Eu2GeSe4 (P21/m): theory against experiment

### Density
| source | value | notes |
|---|---|---|
| r2SCAN+rVV10 | 6.1 g/cm³ | calculated |
| expt. | 5.77 g/cm³ | β, monoclinic, 673 K, calculated from X-ray cell |